Computed values

Si on Zn's site with added H near the interface of amorphous Al2O3 on ZnO(11-20) (in the ZnO, 2.4 Å away from interface 1) was studied in HSE (remark: one site in one model; shallow levels aren't counted), where its stable charge across the gap of ZnO equals 3 e.